{"compound": "amorphous InGaZnO4 with a low mass density of 5.53 g cm⁻³", "system": "Ga atom (bonded to 4 O at 1.82 to 1.90 Å) (the higher in coupling of 2 such), non-defective cell, melt-quench realization 7", "method": "LAK on r²SCAN geometries", "remark": "such values missed their lab check; a learned potential made the glass", "nuclear quadrupole coupling constant C_Q of ⁷¹Ga [MHz]": -18.1}
{"compound": "α-cristobalite SiO2(101) with single silanols (one OH per surface Si) at 4.9 per nm²", "system": "reaction O-Mg(C5H5)* + H2O → O-Mg(OH)* + CpH (co-reactant's ligand exchange; following O-H* + MgCp2 → O-Mg(C5H5)* + CpH; the grafted Mg is bonded to one O and one OH of the surface), 1.63 nm² simulation cell", "method": "ωB97M-V//r²SCAN+rVV10", "remark": "r2SCAN+rVV10 missed its lab check on barriers", "activation energy with respect to the adsorbed reactant [eV]": 0.87, "relative energy of the transition state (zero = separated reactants) [eV]": -0.12, "reverse activation energy from the adsorbed products [eV]": 0.64, "maximum uphill energy along the full pathway through desorption, from any state to any later one [eV]": 0.92}
{"compound": "MgCp2 adsorbed on Si(111), with one CH3 on each top Si atom", "system": "associative (non-dissociative) adsorption at 0.87 nm⁻²", "method": "rev-vdW-DF2//r²SCAN+rVV10", "remark": "not checked against measurements", "E_ads (negative for stable adsorption) [eV]": -0.33}
{"compound": "cyclo[C(CH(CH)(CH2))CCHC(CH3)(O)CCH] adsorbed on Ru(10-15)", "method": "rev-vdW-DF2", "net Bader charge of the adsorbate [e]": -1.75, "Δφ on adsorption at 1.69 nm² per adsorbate [eV]": -0.43, "upper end of the adsorbate's harmonic vibrational spectrum [1/cm]": 3016}
{"compound": "SiMe3(NEt2) adsorbed on β-Si3N4(0001) with 6.0 F and 6.0 NH per nm²", "system": "associative (non-dissociative) adsorption at 0.67 nm⁻²", "method": "r²SCAN+rVV10", "min. nonbonded d(H···H), adsorbate-surface [Å]": 2.24}
{"compound": "single gas-phase pair of neutral Mg and Xe atoms", "system": "lowest-energy spin-unrestricted solution found", "method": "scalar-relativistic r²SCAN", "excess of α over β electrons at an interatomic distance of 3.25 Å": 0.00, "excess of α over β electrons at an interatomic distance of 3.5 Å": 0.00, "excess of α over β electrons at an interatomic distance of 3.75 Å": 0.00, "excess of α over β electrons at an interatomic distance of 4 Å": 0.00}
{"compound": "Pca2_1 HfO2 (111) slab in vacuum (2 cation layers)", "system": "c as polar axis, positive polar surface functionalized with OH⁻ and negative one with H⁺, areal density 1 per 45 Å² each", "method": "LDA on r²SCAN+rVV10 geometries", "remark": "not checked against measurements", "surface energy (mean of both faces, relative to the crystal and free H2O at 0 K) [J/m2]": 1.17, "relative energy (references: bulk monoclinic P21/c and free H2O, 0 K) [meV per cation]": 871.2, "bulk energy of the parent phase with respect to monoclinic P21/c bulk [meV per cation]": 48.6, "reaction energy relative to the bare film per pair of charges added to the surfaces, with uptake of H2O (negative if favorable) [eV]": -1.973}
{"compound": "C6H6 adsorbed on Mo(321)", "system": "periodic surface cell of 1.67 square nanometres", "method": "rev-vdW-DF2", "remark": "not checked against measurements", "average adsorption energy per adsorbate at a coverage of 0.6 nm⁻² (negative if bound) [eV]": -2.49, "average adsorption energy per adsorbate at a coverage of 1.2 nm⁻² (negative if bound) [eV]": -2.47, "average adsorption energy per adsorbate at a coverage of 1.8 nm⁻² (negative if bound) [eV]": -2.46, "average adsorption energy per adsorbate at a coverage of 2.4 nm⁻² (negative if bound) [eV]": -2.30}